Simulation summary

crystal & space group & method & result \\
\hline
monoclinic Pd$_{3}$PtB$_{2}$ & Pm & DFT (r2SCAN) & unscreened free-carrier plasma energy ħω_p 5.62 eV; smallest principal Drude plasma energy ħω_p 4.10 eV; lowest-energy plasmon 20.32 eV; solar absorptivity of the opaque material 46 %; visible transmittance T$_{vis}$ at a film thickness of 10 nm 30 %; bandwidth of hyperbolic dispersion 0.40 eV \\
monoclinic Sr$_{2}$PdSi$_{2}$ & C2/m & DFT (r2SCAN) & unscreened free-carrier plasma energy ħω_p 2.68 eV; smallest principal Drude plasma energy ħω_p 1.06 eV; lowest-energy plasmon 12.56 eV; solar absorptivity of the opaque material 51 %; visible transmittance T$_{vis}$ at a film thickness of 10 nm 39 %; bandwidth of hyperbolic dispersion 0.38 eV \\
orthorhombic Pt$_{2}$TiGa & Pmmn & DFT (r2SCAN) & unscreened free-carrier plasma energy ħω_p 3.77 eV; smallest principal Drude plasma energy ħω_p 3.26 eV; lowest-energy plasmon 13.40 eV; solar absorptivity of the opaque material 45 %; visible transmittance T$_{vis}$ at a film thickness of 10 nm 23 %; bandwidth of hyperbolic dispersion 0.00 eV \\
CaRh2SiP & I4mm & DFT (r2SCAN) & unscreened free-carrier plasma energy ħω_p 3.73 eV; smallest principal Drude plasma energy ħω_p 3.59 eV; lowest-energy plasmon 16.22 eV; Q$_{LSP}$ (−ε′/ε″) at 633 nm 0.05; solar absorptivity of the opaque material 47 %; visible transmittance T$_{vis}$ at a film thickness of 10 nm 31 % \\
hexagonal Y$_{3}$Mg$_{3}$Zn$_{2}$Ga & P$\bar{6}$2m & DFT (r2SCAN) & unscreened free-carrier plasma energy ħω_p 3.09 eV; smallest principal Drude plasma energy ħω_p 2.66 eV; lowest-energy plasmon 12.52 eV; Q$_{LSP}$ (−ε′/ε″) at 633 nm 0.32; solar absorptivity of the opaque material 39 %; visible transmittance T$_{vis}$ at a film thickness of 10 nm 25 % \\
monoclinic ZrNbNi & P2$_{1}$/m & DFT (r2SCAN) & unscreened free-carrier plasma energy ħω_p 4.27 eV; smallest principal Drude plasma energy ħω_p 2.74 eV; lowest-energy plasmon 15.51 eV; Q$_{LSP}$ (−ε′/ε″) at 633 nm 0.25; solar absorptivity of the opaque material 36 %; visible transmittance T$_{vis}$ at a film thickness of 10 nm 19 % \\
tetragonal Ba$_{2}$YCr$_{3}$O$_{8}$ & P4/mmm & r2SCAN+U & unscreened free-carrier plasma energy ħω_p 1.17 eV; smallest principal Drude plasma energy ħω_p 0.54 eV; lowest-energy plasmon 0.56 eV; onset of interband transitions 1.31 eV; optical transparency window width ΔE above the plasmon 0.75 eV; solar absorptivity of the opaque material 83 % \\
monoclinic Sc$_{2}$MgPd$_{2}$Zn$_{2}$ & C2/m & DFT (r2SCAN) & unscreened free-carrier plasma energy ħω_p 4.26 eV; smallest principal Drude plasma energy ħω_p 3.58 eV; lowest-energy plasmon 12.14 eV; Q$_{LSP}$ (−ε′/ε″) at 633 nm 0.44; solar absorptivity of the opaque material 38 %; visible transmittance T$_{vis}$ at a film thickness of 10 nm 33 % \\
inverse perovskite NNd3Pb & - & r2SCAN+rVV10 & unscreened free-carrier plasma energy ħω_p 4.14 eV; lowest-energy plasmon 10.94 eV; solar absorptivity of the opaque material 49 %; visible transmittance T$_{vis}$ at a film thickness of 10 nm 33 %; interband ε$_{2}$ averaged over 800–2500 nm 18 \\
monoclinic La$_{4}$Ag$_{2}$Au$_{5}$ & P2/m & DFT (r2SCAN) & unscreened free-carrier plasma energy ħω_p 3.54 eV; smallest principal Drude plasma energy ħω_p 3.37 eV; lowest-energy plasmon 10.68 eV; Q$_{LSP}$ (−ε′/ε″) at 633 nm 0.67; solar absorptivity of the opaque material 37 %; visible transmittance T$_{vis}$ at a film thickness of 10 nm 41 % \\
cubic FeRuRhSi & F$\bar{4}$3m & DFT (r2SCAN) & unscreened free-carrier plasma energy ħω_p 4.24 eV; lowest-energy plasmon 20.38 eV; solar absorptivity of the opaque material 49 %; visible transmittance T$_{vis}$ at a film thickness of 10 nm 16 %; interband ε$_{2}$ averaged over 800–2500 nm 13 \\
cubic Cu$_{9}$S$_{8}$ & Fm$\bar{3}$m & DFT (r2SCAN) & unscreened free-carrier plasma energy ħω_p 3.23 eV; lowest-energy plasmon 19.53 eV; Q$_{LSP}$ (−ε′/ε″) at 633 nm 0.70; solar absorptivity of the opaque material 41 %; visible transmittance T$_{vis}$ at a film thickness of 10 nm 70 %; interband ε$_{2}$ averaged over 800–2500 nm 15 \\